| formula | symmetry | system | method | remark | result |
|---|---|---|---|---|---|
| BaPt4In | F-43m | - | PET-OMat-S (machine-learned potential) | - | lowest q = 0 optical phonon frequency ν_opt (minus sign if imaginary) 56.79 cm⁻¹ |
| tetragonal Ag4ZrMg3 | P4/mmm, tetragonal | - | MACE-MPA-0 (machine-learned potential) | - | formation enthalpy -0.17 eV/atom |
| CuGaSeTe | Cc | - | PBEsol | without LO-TO splitting | highest Γ-point phonon frequency 233 cm⁻¹ |
| orthorhombic CoMn | Pmma, orthorhombic | (001)-plane biaxial strain: -0.5% | PBEsol | - | lowest q = 0 optical phonon frequency ν_opt (minus sign if imaginary) 159.8 cm⁻¹ |
| YSc2GaN4 | Pm | - | r2SCAN | doubtful | electron band mass 0.40 mₑ |
| tetragonal PtBa3O4 | I4/mmm, tetragonal | - | HSE06 | - | formation enthalpy -2.12 eV/atom |
| orthorhombic Al6NP5 | Pmm2, orthorhombic | - | GW (G0W0@r2SCAN) | - | calculated energy band gap 1.38 eV |
| MgHgSi2P4 | I-4 | - | PET-MAD-S 1.6+D3(BJ) (machine-learned potential) | - | bulk modulus B0 80 GPa |
| trigonal Ga2AgAu2Sc | P-3m1, trigonal | - | TM | doubtful: it includes the strain energy of another functional's geometry | formation enthalpy -0.44 eV/atom |
| orthorhombic NbInO4 | Pnc2, orthorhombic | (001)-plane biaxial strain: -2.4% | rMS-RPBEl | - | energy relative to the unstrained structure 12.34 meV atom⁻¹; half-trace of the in-plane stress tensor (compression negative) -6.325 GPa |
| monoclinic TiZrHf2S8 | Pm, monoclinic | - | mTASK | - | electron band mass 0.77 mₑ |
| Li2TiN2 | P-3m1 | -1.2% uniaxial strain along [1-100] | DD-RSH-CAM | - | calculated minimum direct energy gap 2.985 eV |